Relaxed structures from a DFT study of a neutral N atom on Si's site in clean Si(001)-2×1, strained by +1.5% in its plane

They can include metastable forms and reference structures, such as a clean host or a free molecule. Learned potentials proposed many of the starting structures, and made any amorphous part.

A slab (H32NSi223, net moment 1 μB), relaxed in r2SCAN+rVV10 with the first 64 atoms held:
256
Lattice="15.6054 0 0 0 15.6054 0 0 0 30" pbc="T T F"
H 1.144 1.951 6
H 2.758 1.951 6
H 5.045 1.951 6
H 6.659 1.951 6
H 8.946 1.951 6
H 10.56 1.951 6
H 12.848 1.951 6
H 14.462 1.951 6
H 1.144 5.852 6
H 2.758 5.852 6
H 5.045 5.852 6
H 6.659 5.852 6
H 8.946 5.852 6
H 10.56 5.852 6
H 12.848 5.852 6
H 14.462 5.852 6
H 1.144 9.753 6
H 2.758 9.753 6
H 5.045 9.753 6
H 6.659 9.753 6
H 8.946 9.753 6
H 10.56 9.753 6
H 12.848 9.753 6
H 14.462 9.753 6
H 1.144 13.655 6
H 2.758 13.655 6
H 5.045 13.655 6
H 6.659 13.655 6
H 8.946 13.655 6
H 10.56 13.655 6
H 12.848 13.655 6
H 14.462 13.655 6
Si 0 1.951 6.955
Si 3.901 1.951 6.955
Si 7.803 1.951 6.955
Si 11.704 1.951 6.955
Si 0 5.852 6.955
Si 3.901 5.852 6.955
Si 7.803 5.852 6.955
Si 11.704 5.852 6.955
Si 0 9.753 6.955
Si 3.901 9.753 6.955
Si 7.803 9.753 6.955
Si 11.704 9.753 6.955
Si 0 13.655 6.955
Si 3.901 13.655 6.955
Si 7.803 13.655 6.955
Si 11.704 13.655 6.955
Si 0 0 8.3
Si 3.901 0 8.3
Si 7.803 0 8.3
Si 11.704 0 8.3
Si 0 3.901 8.3
Si 3.901 3.901 8.3
Si 7.803 3.901 8.3
Si 11.704 3.901 8.3
Si 0 7.803 8.3
Si 3.901 7.803 8.3
Si 7.803 7.803 8.3
Si 11.704 7.803 8.3
Si 0 11.704 8.3
Si 3.901 11.704 8.3
Si 7.803 11.704 8.3
Si 11.704 11.704 8.3
Si 1.951 0 9.632
Si 5.855 0 9.641
Si 9.75 0 9.633
Si 13.655 0 9.64
Si 1.951 3.9 9.631
Si 13.655 3.9 9.638
Si 1.95 7.803 9.629
Si 5.85 7.803 9.637
Si 9.755 7.802 9.629
Si 13.655 7.803 9.637
Si 1.951 11.705 9.631
Si 13.655 11.706 9.638
Si 5.874 3.93 9.67
Si 9.731 3.931 9.663
Si 5.874 11.677 9.669
Si 9.731 11.674 9.663
Si 1.952 1.951 10.966
Si 5.856 1.96 10.98
Si 9.751 1.959 10.965
Si 13.654 1.951 10.981
Si 1.95 5.853 10.961
Si 5.887 5.91 11.041
Si 9.716 5.911 11.029
Si 13.656 5.853 10.974
Si 5.886 9.697 11.04
Si 9.716 9.693 11.03
Si 1.95 9.752 10.961
Si 13.656 9.753 10.974
Si 5.856 13.646 10.98
Si 9.751 13.646 10.965
Si 1.952 13.654 10.966
Si 13.654 13.655 10.98
Si 0.009 1.95 12.309
Si 3.896 1.952 12.309
Si 7.813 1.996 12.305
Si 11.694 1.952 12.309
Si 0.009 5.851 12.305
Si 3.893 5.856 12.304
Si 11.697 5.856 12.303
Si 3.893 9.75 12.303
Si 0.009 9.754 12.305
Si 11.697 9.751 12.303
Si 7.813 13.61 12.305
Si 0.009 13.655 12.309
Si 3.896 13.653 12.309
Si 11.694 13.654 12.309
Si 7.809 6.112 12.485
Si 7.806 9.494 12.485
Si 0.018 0 13.647
Si 3.896 0 13.646
Si 7.821 0 13.637
Si 11.694 0 13.646
Si 0.01 3.902 13.645
Si 3.891 3.905 13.643
Si 11.683 3.906 13.644
Si 0.018 7.802 13.637
Si 3.99 7.803 13.628
N 7.807 7.803 13.619
Si 11.609 7.803 13.626
Si 0.01 11.703 13.645
Si 3.891 11.701 13.643
Si 11.683 11.701 13.644
Si 7.812 3.992 13.653
Si 7.812 11.613 13.653
Si 6.128 7.804 14.757
Si 9.498 7.801 14.809
Si 13.62 7.803 14.941
Si 1.958 0 15.01
Si 5.864 0 14.95
Si 9.753 0 15.006
Si 13.66 0 14.956
Si 1.951 3.902 15.007
Si 5.855 3.898 14.953
Si 9.742 3.898 15.009
Si 13.647 3.903 14.952
Si 2.001 7.802 14.995
Si 1.951 11.703 15.007
Si 5.855 11.707 14.954
Si 9.742 11.707 15.008
Si 13.647 11.703 14.952
Si 5.924 5.893 16.197
Si 5.923 9.712 16.198
Si 5.861 1.948 16.28
Si 13.654 1.952 16.28
Si 1.962 5.86 16.345
Si 9.685 5.893 16.276
Si 13.648 5.86 16.268
Si 1.962 9.745 16.345
Si 9.684 9.712 16.275
Si 13.647 9.746 16.268
Si 5.861 13.657 16.28
Si 13.654 13.653 16.281
Si 9.748 1.948 16.359
Si 1.955 1.952 16.359
Si 1.956 13.653 16.358
Si 9.748 13.658 16.359
Si 3.985 5.893 17.593
Si 11.706 5.893 17.596
Si 15.567 5.861 17.644
Si 3.984 9.712 17.595
Si 11.705 9.713 17.595
Si 15.566 9.745 17.643
Si 3.951 1.951 17.653
Si 7.763 1.95 17.665
Si 11.741 1.952 17.653
Si 15.567 1.954 17.655
Si 7.762 5.849 17.656
Si 7.762 9.756 17.656
Si 3.951 13.654 17.653
Si 7.763 13.655 17.665
Si 11.74 13.653 17.653
Si 15.567 13.651 17.655
Si 3.944 -0.001 18.996
Si 7.723 0 19.003
Si 11.734 0 18.995
Si 15.527 0 18.99
Si 4.015 3.928 18.952
Si 7.772 3.903 19.001
Si 11.76 3.929 18.953
Si 15.576 3.911 18.986
Si 3.951 7.802 18.983
Si 7.721 7.803 18.992
Si 11.723 7.803 18.983
Si 15.526 7.803 18.989
Si 4.014 11.677 18.953
Si 7.772 11.702 19.001
Si 11.759 11.677 18.953
Si 15.576 11.694 18.986
Si 9.724 0 20.217
Si 2.005 3.922 20.177
Si 9.787 3.908 20.211
Si 1.93 7.801 20.195
Si 9.717 7.803 20.214
Si 2.003 11.68 20.178
Si 9.786 11.697 20.211
Si 1.926 15.604 20.203
Si 13.626 0 20.447
Si 13.67 3.922 20.424
Si 13.62 7.803 20.441
Si 13.669 11.684 20.424
Si 5.826 0 20.463
Si 5.883 3.909 20.454
Si 5.829 7.802 20.458
Si 5.883 11.696 20.454
Si 1.97 1.963 21.493
Si 9.759 1.955 21.52
Si 1.961 5.854 21.509
Si 9.753 5.854 21.526
Si 1.962 9.747 21.51
Si 9.753 9.752 21.527
Si 1.969 13.638 21.492
Si 9.758 13.651 21.519
Si 5.854 1.956 21.844
Si 13.646 1.965 21.816
Si 5.856 5.854 21.849
Si 13.65 5.856 21.833
Si 5.856 9.751 21.849
Si 13.65 9.75 21.833
Si 5.854 13.649 21.843
Si 13.646 13.641 21.816
Si 0.123 1.87 23.008
Si 3.78 2.06 23.046
Si 11.588 2.058 23.049
Si 0.124 5.958 23.035
Si 0.123 9.649 23.034
Si 3.779 13.548 23.044
Si 11.587 13.549 23.048
Si 0.123 13.737 23.009
Si 7.929 1.855 23.052
Si 3.78 5.756 23.053
Si 11.586 5.757 23.055
Si 7.927 5.953 23.063
Si 7.926 9.65 23.064
Si 3.782 9.852 23.055
Si 11.586 9.852 23.056
Si 7.929 13.749 23.05
Si 2.907 0.002 23.752
Si 10.717 0.001 23.766
Si 1.004 3.911 23.756
Si 8.808 3.904 23.78
Si 2.899 7.805 23.775
Si 10.709 7.804 23.785
Si 1.005 11.697 23.754
Si 8.807 11.7 23.779
Si 0.677 0.001 24.389
Si 8.493 -0.001 24.451
Si 3.221 3.906 24.461
Si 11.034 3.904 24.463
Si 0.67 7.804 24.453
Si 8.483 7.802 24.477
Si 3.223 11.704 24.461
Si 11.034 11.703 24.465

A slab (H32NSi223, net moment 1 μB), relaxed in r2SCAN+rVV10 with the first 64 atoms held:
256
Lattice="15.6054 0 0 0 15.6054 0 0 0 30" pbc="T T F"
H 1.144 1.951 6
H 2.758 1.951 6
H 5.045 1.951 6
H 6.659 1.951 6
H 8.946 1.951 6
H 10.56 1.951 6
H 12.848 1.951 6
H 14.462 1.951 6
H 1.144 5.852 6
H 2.758 5.852 6
H 5.045 5.852 6
H 6.659 5.852 6
H 8.946 5.852 6
H 10.56 5.852 6
H 12.848 5.852 6
H 14.462 5.852 6
H 1.144 9.753 6
H 2.758 9.753 6
H 5.045 9.753 6
H 6.659 9.753 6
H 8.946 9.753 6
H 10.56 9.753 6
H 12.848 9.753 6
H 14.462 9.753 6
H 1.144 13.655 6
H 2.758 13.655 6
H 5.045 13.655 6
H 6.659 13.655 6
H 8.946 13.655 6
H 10.56 13.655 6
H 12.848 13.655 6
H 14.462 13.655 6
Si 0 1.951 6.955
Si 3.901 1.951 6.955
Si 7.803 1.951 6.955
Si 11.704 1.951 6.955
Si 0 5.852 6.955
Si 3.901 5.852 6.955
Si 7.803 5.852 6.955
Si 11.704 5.852 6.955
Si 0 9.753 6.955
Si 3.901 9.753 6.955
Si 7.803 9.753 6.955
Si 11.704 9.753 6.955
Si 0 13.655 6.955
Si 3.901 13.655 6.955
Si 7.803 13.655 6.955
Si 11.704 13.655 6.955
Si 0 0 8.3
Si 3.901 0 8.3
Si 7.803 0 8.3
Si 11.704 0 8.3
Si 0 3.901 8.3
Si 3.901 3.901 8.3
Si 7.803 3.901 8.3
Si 11.704 3.901 8.3
Si 0 7.803 8.3
Si 3.901 7.803 8.3
Si 7.803 7.803 8.3
Si 11.704 7.803 8.3
Si 0 11.704 8.3
Si 3.901 11.704 8.3
Si 7.803 11.704 8.3
Si 11.704 11.704 8.3
Si 1.954 0 9.633
Si 5.861 0 9.649
Si 9.753 0 9.64
Si 13.658 0 9.643
Si 1.951 3.896 9.628
Si 5.863 3.909 9.648
Si 13.657 3.902 9.64
Si 1.95 7.803 9.629
Si 5.842 7.803 9.626
Si 9.76 7.803 9.63
Si 13.656 7.803 9.64
Si 1.951 11.709 9.628
Si 5.863 11.697 9.648
Si 13.657 11.704 9.641
Si 9.73 3.951 9.681
Si 9.73 11.654 9.681
Si 1.967 1.95 10.968
Si 5.875 1.96 10.987
Si 9.764 1.967 10.97
Si 13.668 1.952 10.984
Si 1.941 5.847 10.955
Si 5.848 5.874 10.985
Si 13.65 5.853 10.981
Si 5.848 9.731 10.985
Si 1.941 9.758 10.955
Si 13.65 9.752 10.981
Si 5.875 13.646 10.987
Si 9.764 13.638 10.97
Si 1.967 13.655 10.968
Si 13.668 13.653 10.984
Si 9.69 5.941 11.064
Si 9.69 9.664 11.064
Si 0.027 1.95 12.314
Si 3.914 1.954 12.312
Si 7.835 2.022 12.322
Si 11.711 1.957 12.316
Si 0.012 5.851 12.309
Si 3.882 5.853 12.29
Si 11.699 5.866 12.324
Si 11.699 9.74 12.324
Si 0.012 9.754 12.309
Si 3.882 9.753 12.29
Si 7.835 13.583 12.322
Si 11.711 13.649 12.316
Si 0.027 13.655 12.314
Si 3.914 13.652 12.313
Si 7.697 6.192 12.44
Si 7.698 9.414 12.44
N 7.357 7.803 13.294
Si 3.916 0 13.648
Si 7.844 0 13.641
Si 3.924 3.909 13.644
Si 0.077 7.802 13.645
Si 3.942 7.803 13.617
Si 3.924 11.696 13.644
Si 0.037 0 13.654
Si 11.715 0 13.651
Si 0.045 3.902 13.651
Si 11.722 3.91 13.656
Si 7.84 4.056 13.651
Si 11.785 7.803 13.666
Si 7.84 11.549 13.65
Si 0.045 11.703 13.651
Si 11.722 11.696 13.656
Si 6.091 7.803 14.624
Si 1.981 0 15.017
Si 5.886 0 14.953
Si 9.779 0 15.017
Si 13.68 0 14.965
Si 1.992 3.904 15.013
Si 5.896 3.903 14.956
Si 9.785 3.922 15.017
Si 13.694 3.903 14.965
Si 2.02 7.803 15.005
Si 13.74 7.803 14.975
Si 1.992 11.702 15.013
Si 5.896 11.703 14.956
Si 9.785 11.684 15.017
Si 13.694 11.702 14.965
Si 9.969 7.802 15.123
Si 5.99 5.923 16.156
Si 5.99 9.682 16.156
Si 5.902 1.95 16.28
Si 13.696 1.952 16.293
Si 13.722 5.851 16.297
Si 13.722 9.754 16.297
Si 5.902 13.655 16.28
Si 13.696 13.653 16.293
Si 1.995 1.953 16.366
Si 9.79 1.958 16.36
Si 9.838 5.844 16.397
Si 2.018 5.859 16.357
Si 2.018 9.746 16.357
Si 9.837 9.761 16.396
Si 9.79 13.647 16.36
Si 1.995 13.652 16.366
Si 4.061 5.898 17.583
Si 7.825 5.864 17.645
Si 4.061 9.706 17.583
Si 7.825 9.742 17.645
Si 0.006 1.952 17.67
Si 3.997 1.953 17.657
Si 7.808 1.952 17.666
Si 11.787 1.955 17.669
Si 11.828 5.847 17.693
Si 0.031 5.854 17.672
Si 0.031 9.751 17.672
Si 11.827 9.757 17.693
Si 11.787 13.65 17.669
Si 0.006 13.654 17.67
Si 3.997 13.651 17.657
Si 7.808 13.654 17.666
Si 0.02 0 19.012
Si 4.044 0 18.997
Si 7.823 0 19.009
Si 11.837 0 19.004
Si 4.027 3.935 18.955
Si 7.776 3.912 18.991
Si 11.807 3.895 19.028
Si 15.588 3.904 19.009
Si 0.032 7.803 19.017
Si 4.063 7.802 18.98
Si 7.834 7.803 19.003
Si 11.857 7.802 19.021
Si 4.027 11.669 18.954
Si 7.776 11.694 18.991
Si 11.806 11.71 19.027
Si 15.588 11.702 19.009
Si 2.047 0 20.214
Si 9.84 -0.001 20.224
Si 2.007 3.92 20.188
Si 9.775 3.907 20.219
Si 2.064 7.803 20.209
Si 9.849 7.802 20.225
Si 2.007 11.686 20.188
Si 9.775 11.698 20.219
Si 5.937 0 20.467
Si 13.738 0 20.472
Si 5.886 3.91 20.456
Si 13.697 3.898 20.484
Si 5.947 7.803 20.463
Si 13.752 7.803 20.485
Si 5.886 11.695 20.456
Si 13.696 11.706 20.483
Si 2.029 1.964 21.509
Si 9.81 1.954 21.532
Si 2.025 5.854 21.526
Si 9.814 5.852 21.539
Si 2.025 9.752 21.525
Si 9.814 9.752 21.538
Si 2.029 13.642 21.509
Si 9.81 13.651 21.532
Si 5.914 1.957 21.848
Si 5.914 13.648 21.849
Si 13.722 1.948 21.868
Si 5.917 5.854 21.856
Si 13.721 5.851 21.872
Si 5.917 9.751 21.856
Si 13.72 9.755 21.872
Si 13.722 13.657 21.868
Si 3.846 1.858 23.059
Si 11.642 1.853 23.071
Si 0.202 2.057 23.056
Si 7.982 2.056 23.069
Si 0.196 5.749 23.069
Si 7.985 5.75 23.076
Si 3.848 5.956 23.072
Si 11.644 5.955 23.08
Si 3.848 9.65 23.071
Si 11.644 9.652 23.08
Si 0.196 9.855 23.069
Si 7.985 9.854 23.075
Si 0.202 13.546 23.056
Si 7.982 13.548 23.07
Si 3.846 13.749 23.059
Si 11.642 13.755 23.072
Si 1.08 -0.001 23.779
Si 8.854 0 23.795
Si 2.967 3.907 23.8
Si 10.761 3.904 23.804
Si 1.075 7.802 23.797
Si 8.862 7.802 23.806
Si 2.967 11.7 23.799
Si 10.761 11.704 23.804
Si 3.297 0 24.456
Si 11.08 0.001 24.476
Si 0.742 3.9 24.483
Si 8.534 3.901 24.489
Si 3.298 7.803 24.485
Si 11.089 7.804 24.492
Si 0.742 11.704 24.483
Si 8.534 11.703 24.488

A slab (H32NSi223, net moment 1 μB), relaxed in r2SCAN+rVV10 with the first 64 atoms held:
256
Lattice="15.6054 0 0 0 15.6054 0 0 0 30" pbc="T T F"
H 1.144 1.951 6
H 2.758 1.951 6
H 5.045 1.951 6
H 6.659 1.951 6
H 8.946 1.951 6
H 10.56 1.951 6
H 12.848 1.951 6
H 14.462 1.951 6
H 1.144 5.852 6
H 2.758 5.852 6
H 5.045 5.852 6
H 6.659 5.852 6
H 8.946 5.852 6
H 10.56 5.852 6
H 12.848 5.852 6
H 14.462 5.852 6
H 1.144 9.753 6
H 2.758 9.753 6
H 5.045 9.753 6
H 6.659 9.753 6
H 8.946 9.753 6
H 10.56 9.753 6
H 12.848 9.753 6
H 14.462 9.753 6
H 1.144 13.655 6
H 2.758 13.655 6
H 5.045 13.655 6
H 6.659 13.655 6
H 8.946 13.655 6
H 10.56 13.655 6
H 12.848 13.655 6
H 14.462 13.655 6
Si 0 1.951 6.955
Si 3.901 1.951 6.955
Si 7.803 1.951 6.955
Si 11.704 1.951 6.955
Si 0 5.852 6.955
Si 3.901 5.852 6.955
Si 7.803 5.852 6.955
Si 11.704 5.852 6.955
Si 0 9.753 6.955
Si 3.901 9.753 6.955
Si 7.803 9.753 6.955
Si 11.704 9.753 6.955
Si 0 13.655 6.955
Si 3.901 13.655 6.955
Si 7.803 13.655 6.955
Si 11.704 13.655 6.955
Si 0 0 8.3
Si 3.901 0 8.3
Si 7.803 0 8.3
Si 11.704 0 8.3
Si 0 3.901 8.3
Si 3.901 3.901 8.3
Si 7.803 3.901 8.3
Si 11.704 3.901 8.3
Si 0 7.803 8.3
Si 3.901 7.803 8.3
Si 7.803 7.803 8.3
Si 11.704 7.803 8.3
Si 0 11.704 8.3
Si 3.901 11.704 8.3
Si 7.803 11.704 8.3
Si 11.704 11.704 8.3
Si 1.956 0.009 9.645
Si 5.851 0.001 9.643
Si 9.755 0.001 9.636
Si 1.953 3.903 9.639
Si 5.852 3.902 9.642
Si 9.753 3.901 9.634
Si 13.652 3.903 9.647
Si 1.953 7.801 9.639
Si 5.852 7.802 9.643
Si 9.754 7.802 9.635
Si 13.652 7.801 9.647
Si 1.955 11.695 9.646
Si 5.851 11.703 9.643
Si 9.754 11.703 9.636
Si 13.65 0.008 9.652
Si 13.65 11.697 9.652
Si 1.963 1.966 10.995
Si 5.851 1.953 10.988
Si 9.754 1.954 10.974
Si 13.642 1.965 11.007
Si 1.955 5.852 10.98
Si 5.854 5.852 10.986
Si 9.752 5.852 10.971
Si 13.651 5.852 10.993
Si 1.963 9.738 10.995
Si 13.643 9.74 11.006
Si 5.851 9.751 10.987
Si 9.754 9.75 10.973
Si 1.951 13.655 10.973
Si 5.851 13.655 10.984
Si 9.755 13.655 10.97
Si 13.654 13.655 10.987
Si 7.811 1.945 12.314
Si 0.007 1.956 12.327
Si 0.008 5.852 12.321
Si 3.903 5.851 12.329
Si 7.812 5.852 12.318
Si 11.685 5.852 12.329
Si 0.008 9.747 12.327
Si 7.81 9.758 12.313
Si 0.008 13.655 12.32
Si 3.893 13.655 12.318
Si 7.812 13.655 12.313
Si 11.694 13.655 12.319
Si 3.917 1.976 12.355
Si 11.673 1.973 12.353
Si 3.917 9.729 12.354
Si 11.673 9.733 12.352
Si 0.008 0.001 13.661
Si 3.887 0.002 13.661
Si 11.686 0.002 13.661
Si 0.014 3.908 13.665
Si 3.93 3.942 13.717
Si 7.819 3.895 13.65
Si 11.662 3.939 13.713
Si 0.007 7.795 13.667
Si 3.922 7.762 13.714
Si 7.811 7.808 13.652
Si 11.657 7.767 13.709
Si 0.014 11.702 13.659
Si 3.893 11.703 13.66
Si 7.82 11.706 13.653
Si 11.693 11.703 13.662
Si 7.812 15.603 13.656
Si 1.947 0.001 15.025
Si 13.648 0.002 14.973
Si 1.96 3.905 15.032
Si 5.93 3.938 15.046
Si 13.652 3.907 14.982
Si 1.953 7.798 15.031
Si 5.917 7.763 15.046
Si 13.642 7.796 14.981
Si 1.954 11.703 15.025
Si 5.859 11.709 14.964
Si 9.754 11.708 15.024
Si 13.658 11.703 14.973
Si 5.85 15.602 14.967
Si 9.747 15.602 15.025
Si 9.687 3.929 15.093
Si 9.682 7.776 15.09
Si 5.856 1.948 16.295
Si 13.652 1.952 16.302
Si 13.604 5.852 16.306
Si 5.853 9.758 16.289
Si 13.653 9.751 16.301
Si 5.85 13.654 16.295
Si 13.653 13.655 16.298
Si 9.753 1.946 16.377
Si 1.95 1.951 16.377
Si 1.991 5.852 16.373
Si 1.95 9.752 16.375
Si 9.753 9.758 16.374
Si 1.948 13.654 16.374
Si 9.752 13.655 16.378
Si 6.13 5.852 16.491
Si 9.487 5.855 16.541
N 7.763 5.86 17.645
Si 7.761 9.658 17.647
Si 3.944 1.955 17.672
Si 7.764 2.043 17.655
Si 11.743 1.956 17.682
Si 15.564 1.951 17.678
Si 4.033 5.848 17.684
Si 11.649 5.852 17.697
Si 15.561 5.854 17.674
Si 3.944 9.75 17.67
Si 11.743 9.749 17.68
Si 15.564 9.75 17.677
Si 3.94 13.652 17.671
Si 7.759 13.654 17.666
Si 11.745 13.654 17.677
Si 15.563 13.656 17.674
Si 7.747 4.172 18.821
Si 7.779 7.526 18.809
Si 3.98 0.001 19.005
Si 7.768 0.042 19.001
Si 11.783 0.001 19.016
Si 15.572 -0.001 19.016
Si 3.926 3.907 19.011
Si 11.742 3.906 19.026
Si 15.525 3.907 19.008
Si 3.973 7.795 19.003
Si 11.786 7.798 19.019
Si 15.571 7.797 19.014
Si 3.934 11.7 19.009
Si 7.723 11.656 18.995
Si 11.739 11.703 19.016
Si 15.525 11.704 19.01
Si 9.736 7.721 20.145
Si 1.982 -0.001 20.228
Si 9.773 0.005 20.217
Si 1.913 3.908 20.231
Si 9.689 3.974 20.16
Si 1.978 7.792 20.228
Si 1.92 11.7 20.227
Si 9.714 11.697 20.213
Si 5.86 3.979 20.382
Si 5.917 7.721 20.375
Si 5.832 11.694 20.45
Si 5.885 0.008 20.451
Si 13.685 0 20.476
Si 13.637 3.911 20.476
Si 13.688 7.794 20.477
Si 13.631 11.701 20.473
Si 1.946 1.953 21.528
Si 9.69 1.983 21.467
Si 1.949 5.851 21.547
Si 1.946 9.746 21.526
Si 9.698 9.712 21.454
Si 1.959 13.651 21.534
Si 9.741 13.653 21.525
Si 9.753 5.852 21.555
Si 5.886 1.993 21.778
Si 13.661 1.958 21.85
Si 5.886 9.709 21.776
Si 5.861 13.653 21.832
Si 5.848 5.854 21.851
Si 13.66 5.852 21.874
Si 13.65 9.746 21.852
Si 13.667 13.652 21.862
Si 3.808 1.89 23.007
Si 11.553 1.9 22.989
Si 7.913 2.074 23.036
Si 3.805 9.622 23.009
Si 11.539 9.621 22.989
Si 7.918 9.812 23.022
Si 7.915 13.559 23.049
Si 11.582 13.748 23.045
Si 3.801 13.76 23.045
Si 0.126 2.052 23.072
Si 0.126 5.75 23.087
Si 7.91 5.745 23.071
Si 3.784 5.962 23.067
Si 11.587 5.963 23.079
Si 0.122 9.84 23.065
Si 0.141 13.551 23.073
Si 8.768 0.015 23.742
Si 2.956 11.69 23.74
Si 10.696 11.688 23.722
Si 1.019 0.005 23.774
Si 2.919 3.913 23.779
Si 10.678 3.927 23.763
Si 1.011 7.799 23.791
Si 8.798 7.781 23.782
Si 3.261 0.028 24.427
Si 10.995 0.04 24.37
Si 8.485 11.677 24.399
Si 0.696 3.896 24.487
Si 8.458 3.898 24.483
Si 3.246 7.815 24.472
Si 11.024 7.818 24.475
Si 0.734 11.687 24.455
